First-principles data

GGA-PBEsol predicts that Ag2MgGeS4 (I-4) has an elastic Debye temperature of 242.9 K.
GGA-PBEsol gives Sr3Na3P2Sb (P-62m) an elastic Debye temperature of 308.6 K.
GGA-PBEsol gives ordered SrZr0.5Ti0.5O3 (C2/m) an elastic Debye temperature of 498.4 K.
GGA-PBEsol predicts that Cu2ZrSc (P4mm) has an elastic Debye temperature of 345.2 K.
r²SCAN gives SnGaCu2Sr (Imm2) an elastic Debye temperature of 266.6 K.
PET-OMat-S (machine-learned potential) gives Be2Ge2PBi3 (C2) an elastic Debye temperature of 234.2 K.
GGA-PBEsol gives InCuScY (F-43m) an elastic Debye temperature of 250.1 K.
GGA-PBEsol gives InNaS2 (P-3m1) an elastic Debye temperature of 313.3 K.
HSE predicts that HfSc2N2 (Immm) has an elastic Debye temperature of 547.4 K.
GGA-PBEsol predicts that CdZn3S3Se (R3m) has an elastic Debye temperature of 288.0 K.
GGA-PBEsol gives LaPdCu2 (R3m) an elastic Debye temperature of 237.0 K.
r²SCAN gives Sn3AlPd2 (Pn-3m) an elastic Debye temperature of 226.6 K.
GGA-PBEsol predicts that Zn7Se6Te (Imm2) has an elastic Debye temperature of 265.3 K.
Stillinger-Weber (force field) gives ordered Cd0.6Hg0.4Se0.6Te0.4 (Cm) an elastic Debye temperature of 191.6 K.
GGA-PBEsol gives MoWPbSrO8 (I-4) an elastic Debye temperature of 286.6 K.
GGA-PBEsol gives Lu3SeP2 (Immm) an elastic Debye temperature of 329.4 K.
GGA-PBEsol gives NbTa2CN2 (Pm) an elastic Debye temperature of 557.3 K.
GGA-PBEsol predicts that Li4CaBi2 (R-3m) has an elastic Debye temperature of 256.5 K.
GGA-PBEsol predicts that AuCs2Sb (Cmcm) has an elastic Debye temperature of 87.78 K.
GGA-PBEsol gives ordered Ba0.2Ca0.8O (C2/m) an elastic Debye temperature of 508.6 K.
GGA-PBEsol predicts that In2CdSiO6 (R-3) has an elastic Debye temperature of 480.2 K.
GGA-PBEsol gives SnCaPb2Te4 (P2/m) an elastic Debye temperature of 197.3 K.
HSE gives BiZnS2Cl (C2/m) an elastic Debye temperature of 241.4 K.
GGA-PBEsol gives ordered Ti0.5Zr0.5WN2 (Amm2) an elastic Debye temperature of 676.1 K.